Simulation summary

1. PdAuBi6 (R-3), neutral Au vacancy, 32-atom cell: r²SCAN+SOC DOS near E_F (about ±0.4 eV) 0.530 states/eV per atom
2. CaMgCu2P2 (P-3m1, #164), (11-20) surface, thickness t = 3.9 Å: r²SCAN+D4 E_vac − E_VBM 4.0 eV
3. Bi2CuO4 (P4/ncc, #130), Zn_Bi defect, 1 of 8 replaced: HSE06 (remark: not the ground state; doubtful: it includes the strain energy of another functional's geometry) substitution energy 1.5 eV
4. Pd3In (Pm-3m), (311) surface, 4.8 Å film: r2SCAN DOS near E_F (about ±0.2 eV) 0.566 states/eV per atom
5. Hf2TiCrN4 (I-4m2, #119): WC DOS near E_F (about ±0.2 eV) 0.458 states/eV per atom, spin polarization near the Fermi level 26.01 %, maximum site-projected spin moment 2.743 μB
6. stannic sulfide (I41/amd, no. 141), Re replacing Sn, 1 in 8: PBEsol (remark: doubtful: the moment doesn't fit the electron count, so bands are partly filled on this k-mesh) total spin moment per cell 2.333 μB, maximum site-projected spin moment 1.193 μB
7. Ta2NbGa2 (P4/mbm, #127), (100) surface, thickness t = 6.8 Å: r2SCAN average nearest-neighbour interatomic distance 2.609 angstrom, extent of the slab's atomic coordinates along the surface normal 5.593 angstrom, minimum distance between any two atoms 2.571 angstrom
8. ordered In0.125Ga0.875P0.625As0.375 (Pm, #6), neutral O_i defect, 32-atom supercell: PBEsol calculated max. energy gap near E_F 1.010 eV, calculated electronic gap between occupied and empty levels 1.010 eV
9. Sn2O3 (R-3): rVV10 effective mass of electrons 1.20 m0
10. Co2Ni3 (I4/mmm), (110) surface, 6.9 Å film: PBEsol work function 4.9 eV
11. YNi3AlTl (Imma, #74): TM (remark: doubtful: it includes the strain energy of another functional's geometry) formation energy referenced to the Cmmm phases of YNi3Al2 and YNi3Tl2 12.03 meV atom⁻¹
12. L12 ZrAl3 (Pm-3m, #221), Lu_Zr defect, 1 of 8 replaced: PBEsol DOS near E_F (about ±0.4 eV) 0.412 states/eV per atom